Calculated properties

TaN (P-6m2), I trapped at a vacancy of N, I next to 6 Ta and 8 N by DFT (r2SCAN) => vibrational energy ħω of I in the fixed host (lowest of three modes) 35 meV, vibrational energy ħω of I in the fixed host (middle of three modes) 35 meV, vibrational energy ħω of I in the fixed host (highest of three modes) 39 meV
Al (aluminum) (Fm-3m), diffusion of interstitial iodine, kick-out geometry at rest (I replaces Al, which is ejected), at the highest saddle point of 3D diffusion, 6 nearest-neighbour Al, Al host atoms relaxed off their sites by DFT (r2SCAN) => vibrational energy ħω of I in the fixed host (lowest of three modes) 13 meV, vibrational energy ħω of I in the fixed host (middle of three modes) 14 meV, vibrational energy ħω of I in the fixed host (highest of three modes) 26 meV